Simulation summary

Within PET-MAD-S 1.6 (machine-learned potential), Ru₅Rh (112̄0) (space group P6̄m2, no. 187) (5.4 Å film) is found to have a surface energy per unit area of 3.4 J m-2.